| compound | system | functional | remark | O 1s chemical shift in binding energy, referenced to the average of all O sites in the defect-free film [eV] |
|---|---|---|---|---|
| amorphous phase of InGaZnO<sub>4</sub> (270 K/ps quench) | O atom (neighbours Ga at 1.83 Å (which has 4 O), In at 2.15 Å (6 O), In at 2.16 Å (5 O); 2.68 Å from the defect) at interstitial H (charge -1; as H on metal; nearest metals Zn at 1.7 Å, In at 1.9 Å, Zn at 2.6 Å, Ga at 2.8 Å and Ga at 3.0 Å) | r²SCAN ΔSCF | not checked against measurements; a learned potential made the glass; usually not the lowest form at this charge; without the cell's charged background, about 0.2 eV higher per unit of positive charge | -0.50 |